Formula & Space group & Case & Method & Remark & Adsorption energy of F by r2SCAN [eV] \\
\hline
cubic LiHfAl$_6$(111) slab & Fm-3m & slab: large & r2SCAN & - & -1.921 \\
tetragonal Zr$_4$CuAl & I422 & - & r2SCAN & −3.11 eV on another face & -2.863 \\
Ti2GaC MAX phase & P63/mmc & (10-10) surface, slab: large & r2SCAN & - & -2.14 \\
hexagonal Pt$_2$TiSi(10-12) slab & P6$_3$/mmc & - & r2SCAN & - & -2.70 \\
cubic Ti$_2$WIn(001) slab & Fm-3m & slab: large & r2SCAN & - & -2.837 \\
ε-Ti$_2$N(110) slab & - & - & r2SCAN & - & -3.52 \\
ZrTi5N4 & C2/m & (100) surface & r2SCAN & - & -2.305 \\
hexagonal GaTi$_3$N$_2$(10-10) slab & P6$_3$/mmc & - & r2SCAN & - & -2.045 \\
orthorhombic Ta$_6$Nb$_5$Rh & Immm & - & r2SCAN & - & -2.197 \\
tetragonal ScTa$_4$C$_4$ & I4/m & - & r2SCAN & −2.17 eV on another face & -1.704 \\
orthorhombic Ti$_2$NbSi & Cmcm & - & r2SCAN & −3.06 eV on another face & -2.619 \\
tetragonal LiZr$_4$N$_5$(001) slab & I4/m & slab: large & r2SCAN & - & -1.981 \\
trigonal Hf$_2$MoC$_3$(10-12) slab & P-3m1 & - & r2SCAN & - & -1.569 \\
monoclinic ordered TiGe$_{0.75}$Si$_{0.25}$(014) slab & P2$_1$/m & - & r2SCAN & - & -1.523 \\